Calculations on substitutional N at the O site in amorphous InGaZnO4 quenched at 270 K/ps (defect charge 0, one N–Zn bond (1.91 Å) and two N–In bonds (2.10, 2.17 Å)) with DFT-r2SCAN (remark: a learned potential made the glass) yield a Bader charge of that N of -1.11 e.